{"formula": "Ta2LuLaO8", "sg": "C2, #5", "xc": "DFT (LDA)", "remark": "doubtful: it includes the strain energy of another functional's geometry", "enthalpy of formation [eV atom⁻¹]": -3.59}
{"formula": "Sr2CN2F2", "sg": "P-3m1, #164", "case": "uniaxial strain ∥ [1-100]: -0.5%", "xc": "DFT (PBEsol)", "lowest optical-branch frequency at the BZ center (negative for an imaginary mode) [1/cm]": 70.44}
{"formula": "LiAlS2", "sg": "I-42d", "xc": "DFT (r2SCAN)", "⟨ε_∞⟩": 3.997, "long-wavelength index of refraction (isotropic average)": 1.999, "optical birefringence (extraordinary minus ordinary)": 0.032}
{"formula": "Al3Cu2Tb", "sg": "P6/mmm, #191", "xc": "PET-OMat-S (machine-learned potential)", "lowest optical-branch frequency at the BZ center (negative for an imaginary mode) [1/cm]": 113.9}
{"formula": "ZnPtHf", "sg": "P21/m, #11", "xc": "DFT (r2SCAN)", "calculated electronic band gap [eV]": 0.00}
{"formula": "In2ZnNb", "sg": "P4/mmm, #123", "xc": "MACE-MPA-0 (machine-learned potential)", "B_0 [GPa]": 102}
{"formula": "AuTi3N", "sg": "Pm-3m, #221", "case": "+3% biaxial (001) strain at constant perpendicular cell length", "xc": "hybrid DFT (HSE06)", "remark": "without LO-TO splitting", "highest phonon wavenumber at q = 0 (without LO–TO splitting) [1/cm]": 635}
{"formula": "Cd2ZnC3N6", "sg": "C2/m, #12", "case": "under 16 GPa pressure", "xc": "rev-vdW-DF2", "calculated electronic band gap [eV]": 2.02}
{"formula": "NbYS4", "sg": "I41/a, #88", "xc": "DFT (PBEsol)", "enthalpy of formation [eV atom⁻¹]": -1.27}
{"formula": "In7P5As2", "sg": "R3m, #160", "xc": "SevenNet-l3i5+D3(BJ) (machine-learned potential)", "cell volume per atom [A^3/atom]": 26.4}
{"formula": "ScRhNi2", "sg": "P4/mmm", "case": "on the lattice of ScRhPt2", "xc": "PBEsol+SOC", "net magnetic moment μ [μB per atom]": 0.24}
{"formula": "Pd2PtMg", "sg": "P4/mmm, #123", "case": "+2% biaxial strain parallel to (001)", "xc": "vdW-DF-cx", "DOS within ~0.2 eV of E_F [states/eV per atom]": 0.912, "Fermi velocity averaged over the Fermi surface [10⁵ m/s]": 3.747, "ΔE vs. the undeformed cell [meV/atom]": 3.060, "mean in-plane stress (negative in compression) [GPa]": 1.941}
{"formula": "ZnPbBe2Te4", "sg": "P3m1, #156", "case": "in the unit cell of Be2HgZnTe4", "xc": "DFT (r2SCAN)", "calculated electronic band gap [eV]": 0.73}
{"formula": "PdLaSi", "sg": "P-6m2, #187", "case": "uniaxial strain ∥ [1-100]: +1.2%", "xc": "PET-MAD-S 1.6 (machine-learned potential)", "ΔE vs. the undeformed cell [meV/atom]": 0.734, "σ_uniaxial (tensile > 0) [GPa]": 0.848}
{"formula": "Na2PtO2", "sg": "P-3m1", "xc": "vdW-DF", "remark": "without LO-TO splitting", "highest phonon wavenumber at q = 0 (without LO–TO splitting) [1/cm]": 349}
{"formula": "SnGe4SSe4", "sg": "R3m", "case": "-2% uniaxial strain along [0001]", "xc": "DFT (LDA)", "remark": "doubtful: it relaxed to a cell whose proportions differ from the given one's by over 8%", "ΔE vs. the undeformed cell [meV/atom]": 1.450, "σ_uniaxial (tensile > 0) [GPa]": -1.065}
{"formula": "SiSe2F5", "sg": "C2/m, #12", "case": "+1.5% [100]/[010] shear strain", "xc": "HSE06+D3(BJ)", "DOS within ~0.2 eV of E_F [states/eV per atom]": 0.083, "ΔE vs. the undeformed cell [meV/atom]": 0.324, "shear stress σ_s [GPa]": 0.457}
{"formula": "ZrNI", "sg": "P4/nmm, #129", "xc": "MACE-MPA-0+D3(BJ) (machine-learned potential)", "enthalpy of formation [eV atom⁻¹]": -1.51}
{"formula": "ZnNi2IrB", "sg": "P4/mmm, #123", "xc": "vdW-DF-C09", "calculated electronic band gap [eV]": 0.00}
{"formula": "PdLiNaF6", "sg": "P312, #149", "xc": "SevenNet-0 (machine-learned potential)", "B_0 [GPa]": 32}
{"formula": "AlCuIrZr", "sg": "F-43m, #216", "xc": "hybrid DFT (HSE06)", "enthalpy of formation [eV atom⁻¹]": -0.75}
{"formula": "BiMgCaCl", "sg": "R-3m, #166", "xc": "HISS+SOC", "calculated smallest direct gap [eV]": 1.715}
{"formula": "Sn3Ni4Cu2Sb3", "sg": "R32, #155", "xc": "PBEsol+DMFT", "calculated electronic band gap [eV]": 0.00}
{"formula": "Pb2Co2ScCa", "sg": "P-3m1, #164", "xc": "DFT (PBEsol)", "enthalpy of formation [eV atom⁻¹]": -0.23}
{"formula": "RbKI2BrCl", "sg": "P1, #1", "xc": "HISS", "effective mass of electrons [m₀]": 0.88}
{"formula": "Al3GaP2AsSb", "sg": "Pmm2", "xc": "SCAN", "remark": "doubtful", "hole conductivity effective mass (directional harmonic mean) [m₀]": 0.367}
{"formula": "AlB2-type TiB2", "sg": "P6/mmm, #191", "case": "uniaxial strain ∥ [11-20]: -2.25%", "experimental value": "unstrained TiB2 (P6/mmm): band gap 0 eV (a metal, no gap)", "xc": "hybrid DFT (HSE06)", "calculated electronic band gap [eV]": 0.00}
{"formula": "Rb4CdP2", "sg": "R-3m", "xc": "r²SCAN+SOC", "hole conductivity effective mass (directional harmonic mean) [m₀]": 2.168}
{"formula": "chalcopyrite AlGaAs2", "xc": "B1WC", "remark": "doubtful: it includes the strain energy of another functional's geometry", "energy difference ΔE with respect to the R3m phase [meV/atom]": 2.76}
{"formula": "Al5Mn", "sg": "P-62m, #189", "case": "+0.5% biaxial strain parallel to (0001)", "xc": "DFT (r2SCAN)", "ΔE vs. the undeformed cell [meV/atom]": 0.658, "mean in-plane stress (negative in compression) [GPa]": 1.472}
{"formula": "WVN", "sg": "C2/m", "xc": "DFT (PBEsol)", "lowest optical-branch frequency at the BZ center (negative for an imaginary mode) [1/cm]": 108.9, "λ": 0.524, "electron MFP at 300 K [nm]": 3.261}
{"formula": "Zn3MgSe2Te2", "sg": "P3m1, #156", "case": "in the unit cell of CdZn3Se2Te2", "xc": "M06-SX", "calculated electronic band gap [eV]": 1.49}